Computed values

With transition-state theory on r2SCAN+rVV10, we obtain for the reaction F* + HfCl4 → Cl* + HfFCl3 at a full inhibitor layer of aniline (bound by aniline → aniline*; 3.3 per nm²) on amorphous HfO2 with 6.7 F per nm² (1.19 nm² cell, gas at 10 Pa) (remark: not checked against measurements; from a constrained structure, not a true saddle; one patch of a glass that a learned potential made; the slab has a lower form; the top may be a constrained point on the way into the layer; with estimated vibrations) a log10 of the prefactor of the reaction from the adsorbed state in s⁻¹ at 250 °C of 11.6, a lg(k_rev/s⁻¹), T = 250 °C of 7.6 and a log10 of the reactive sticking probability at 250 °C of -5.1.
Calculations on the reaction HfCp2Me2 → C12H15Hf* + H* (by C-H scission; HfCp2Me2 = bis(cyclopentadienyl)dimethylhafnium) at a full inhibitor layer of butanal (bound by butanal → C4H7O* + ½ H2; 3.8 per nm²) on clean Ru(0001) surface (supercell area 1.57 nm², p_gas = 10 Pa) with transition-state theory on optB88-vdW//r2SCAN+rVV10 (remark: not checked against measurements; assumes that the H is carried off; the inhibitors move aside, over an unknown barrier; with estimated vibrations) yield a log10 of net reaction events per site per second at 150 °C, disregarding competing reactions of -13.2, a log10 of net reaction events per site per second at 250 °C, disregarding competing reactions of -11.3 and a log10 of net reaction events per site per second at 350 °C, disregarding competing reactions of -10.0.
With transition-state theory on r2SCAN+rVV10, we obtain for the reaction C2H5* + H2 → C2H6 + H* at a full inhibitor layer of iodoethane (bound by EtI → C2H5* + I*; 1.7 per nm²) on TiN(100) (clean surface) (supercell area 1.78 nm², p_gas = 10 Pa) (remark: this method missed its lab check on layers' densities and losses) a 250 °C desorption rate constant of the gaseous product, as log10(k/s⁻¹) of 10.9 and a log10 of the reactive sticking probability at 250 °C of -7.4.
With transition-state theory on r2SCAN+rVV10, we obtain for the reaction MoCl5 → MoCl4* + Cl* at a full inhibitor layer of butanethiol (bound by BuSH → C4H9S* + ½ H2; 5.3 per nm²) on W(110), with half a layer of O in threefold hollows (2×1) (1.70 nm² cell, gas at 10 Pa) (remark: not checked against measurements; a higher saddle may lie on the way; a product has no bond to the surface, and might desorb; an inhibitor lifts off the surface, over an unknown barrier; an unconfirmed saddle; each molecule is taken to wait as the bound ion; includes a rearrangement of the surface; the adsorbed precursor is ionized, so this holds only at about one per cell; the inhibitors move aside, over an unknown barrier; the product can fall back, so it assumes a further step that takes 1 s; with estimated vibrations) a log10 of net reaction events per site per second at 250 °C, disregarding competing reactions of -8.6, a log10 of net reaction events per site per second at 400 °C, disregarding competing reactions of -8.3 and a log10 of net reaction events per site per second at 550 °C, disregarding competing reactions of -9.3.
With RPBE//r2SCAN+rVV10, we obtain for the reaction Mn(EtCp)2 → Mn(EtCp)* + EtCp* (Mn(EtCp)2 = bis(ethylcyclopentadienyl)manganese) on clean Cu(111) surface (0.88 nm² supercell) (remark: not checked against measurements; the gas's spin state is unsure) an E(adsorbed products) − E(separated reactants) of 0.50 eV.
With transition-state theory on HSE06-D3(BJ)//r2SCAN+rVV10, we obtain for the reaction [C4H12NSi]* + Ru(cymene)(chd) → [C4H12NSi]Ru(cymene)* + chd (Ru(cymene)(chd) = (1,3-cyclohexadiene)(p-cymene)ruthenium) at a full inhibitor layer of bis(dimethylamino)dimethylsilane (bound by SiMe2(NMe2)2 + H* → SiC4H12N* + C2H7N; 0.7 per nm²) on SiOCH, modeled as methylated amorphous SiO₂ with 2.8 Si-CH₃ and 1.4 OH per nm² (supercell area 1.45 nm², p_gas = 10 Pa) (remark: not checked against measurements; from a constrained structure, not a true saddle; one patch of a glass that a learned potential made; the products lie above the transition state; the slab may have a lower form; the top may be a constrained point on the way into the layer; with estimated vibrations) a log10 of net reaction events per site per second at 150 °C, disregarding competing reactions of -23.7, a log10 of net reaction events per site per second at 250 °C, disregarding competing reactions of -19.6 and a log10 of net reaction events per site per second at 350 °C, disregarding competing reactions of -16.9.